First-principles data

ScNi3 (Pm-3m), Co substituting for Ni, 16.7% Co by WC → density of states N(E) averaged over approximately EF ± 0.4 eV 1.000 states/eV per atom, spin polarisation of the electronic states near the Fermi level -45.27 %, net spin magnetization integrated over the cell 2.102 μ_B, maximum local spin moment 1.110 μ_B